PET-OMat-S (machine-learned potential) gives In2AlGaN3Sb (space group Pm) a GH of 39.18 GPa, a Hill Young's modulus EH of 102.7 GPa, a maximum phonon frequency at Γ (simulation cell) of 705.7 cm⁻¹, an excess enthalpy over a mechanical mixture of Pm In2Ga2N3Sb and Pm In2Al2N3Sb of 12.82 meV atom⁻¹, a νH of 0.311 and a longitudinal wave velocity of the polycrystalline aggregate of 4.937 km s⁻¹. r2SCAN+D3(BJ) predicts that PdGeS4 (space group C2/m) has a ⟨d⟩ from the Ge site to its 6 NNs of 2.399 Å. r²SCAN predicts that RbHS (space group Cmc21) (at 3 GPa) has a calculated min. direct gap of 4.433 eV. GGA-PBEsol predicts that MgTiCu4 (space group Cmmm) (on the lattice of MgTiAu4) (remark: without LO-TO splitting) has a highest optical phonon frequency at Γ of 218 cm⁻¹. MACE-MPA-0 (machine-learned potential) gives Ag3Pt5 (space group Amm2) a cell volume per atom of 16 Å3/atom. PET-OMAD-S+D3(BJ) (machine-learned potential) gives In2GaTeSe2 (space group P3m1) (-1.6% uniaxial strain along [11-20]) (remark: without LO-TO splitting) a highest optical phonon frequency at Γ of 258 cm⁻¹. GGA-PBEsol predicts that TaW2CN2 (space group Cm) has a cell volume per atom of 10 Å3/atom. DFT-LDA predicts that SbRh3 (space group Pm-3m) (-1.2% biaxial strain in the (001) plane) has a mean density of states in a window of roughly ±0.2 eV centred on EF of 0.597 states/eV per atom, a Fermi-surface average of vF of 3.297 10⁵ m/s, a strain energy per atom of 4.600 meV atom⁻¹ and a ⟨σ∥⟩ (tension positive) of -4.312 GPa. r²SCAN predicts that Cd3Hg3Se5Te (space group P3m1) (-1.5% biaxial strain in the (10-10) plane) has a unit cell dimension c of 21.23 Å, a density of 6.792 g/cm3, an average nearest-neighbour interatomic distance of 2.665 Å, a shortest Se nearest-neighbour distance of 2.638 Å, a longest Se bond length in the first coordination shell of 2.678 Å and a strain perpendicular to the (10-10) plane of 1.726 %. r2SCAN+D3(BJ) gives ZrPtSe2Te2 (space group P3m1) (+1.5% uniaxial strain along [11-20]) (remark: without LO-TO splitting) a highest optical phonon frequency at Γ of 240 cm⁻¹. GGA-PBEsol predicts that Rh10SnPb (space group C2/m) (+2% uniaxial strain along [100]) has a frequency of the lowest Γ-point optical mode (negative values denote imaginary frequencies) of 79.01 cm⁻¹. HSE gives Ag2HgSiTe4 (space group Pmn21) a calculated bandgap energy of 0.8 eV.